{"compound": "TiW2SiC4", "space_group": "#156", "system": "point defect B_C (next to 4 W), 1 in 16", "method": "HSE06", "ΔE_sub [eV]": 0.32}